The reaction H* + H* → H2(g) (recombinative desorption) at the two atoms of one dimer (Si-H and Si-H) on H-covered Si(001)-2×1, with one As atom in the nearest like top site that isn't bonded to the site (no H on As, 2.36 nm² cell) was studied in transition-state theory on rev-vdW-DF2//r2SCAN+rVV10 (remark: r2SCAN+rVV10 missed its lab check on barriers), where its decadic logarithm of the kinetic constant for passing over the barrier, k in s⁻¹, at 400 °C equals -4.9, its decadic logarithm of the kinetic constant for passing over the barrier, k in s⁻¹, at 600 °C equals -0.7, its decadic logarithm of the kinetic constant for passing over the barrier, k in s⁻¹, at 800 °C equals 1.9 and its decadic logarithm of the kinetic constant for passing over the barrier, k in s⁻¹, at 1000 °C equals 3.8.
The reaction O-SiMe3* + H2O → O-H* + SiMe3(OH) (inhibitor's displacement; following O-H* + SiMe3(NMe2) → O-SiMe3* + HNMe2; the grafted Si is bonded to one O of the surface) on α-cristobalite SiO2(101) with 4.9 single silanols per nm² (1.63 nm² cell) was studied in transition-state theory on HSE06-D3(BJ)//r2SCAN+rVV10 (remark: not checked against measurements), where its log10 k (s⁻¹) for barrier crossing from the adsorbed state, 300 °C equals -3.8 and its log10 k (s⁻¹) for barrier crossing from the adsorbed state, 400 °C equals -1.5.
The reaction GeH3Cl(g) → GeH3* + Cl* (dissociative adsorption) at the two atoms of one dimer (bare Si and bare Si) on otherwise H-passivated Si(001)-(2 × 1) surface (slab area 2.36 nm² per cell) was studied in transition-state theory on r2SCAN+rVV10 (remark: this method missed its lab check on barriers), where its log10 k for the surface reaction of the adsorbed reactant (k in s⁻¹, 800 °C) equals 11.9 and its log10 k for the surface reaction of the adsorbed reactant (k in s⁻¹, 1000 °C) equals 12.0.
Within transition-state theory on HSE06-D3(BJ)//r2SCAN+rVV10, the reaction Ge2H6(g) → GeH3* + GeH3* (dissociative adsorption; the two halves go to facing atoms of two dimer rows) at whichever two nearby dimer atoms give the lowest path (bare Ge and bare Ge) on adsorbate-free Si(001)-(2×1) surface whose three outermost layers are germanium (periodic surface cell, 2.36 nm²) (remark: r2SCAN+rVV10 missed its lab check on barriers) is found to have a log10 k (s⁻¹) for barrier crossing from the adsorbed state, 800 °C of 9.0 and a log10 k (s⁻¹) for barrier crossing from the adsorbed state, 1000 °C of 9.5.